Calculated properties

Q: What does PBE give for N2 Nb3 P4 Ta3 (space group #5)?
A: The alloy formation enthalpy from the C2 parent compounds TaNbP₂ and TaNbN₂ is 254.3 meV atom⁻¹.